Computed values

With r2SCAN with spin–orbit coupling, we obtain for SrAu₂ in Imma, No. 74 (r2SCAN structure, axes a < b < c) a ⟨v_F⟩ of 8.45 ×10⁵ m/s.
With r2SCAN, we obtain for D019 Al₃Y in P6₃/mmc, No. 194 (r2SCAN structure) a ⟨v_F⟩ of 7.12 ×10⁵ m/s.